When Ag2MnAlS4 in I-4 is calculated with DFT-r2SCAN, the shear modulus is 13.6 GPa, the Young's modulus (Y) is 38.2 GPa, the Poisson ratio is 0.40, the density is 4.11 g/cm³, the bulk modulus is 65.9 GPa and the Ranganathan–Ostoja-Starzewski anisotropy index is 1.1.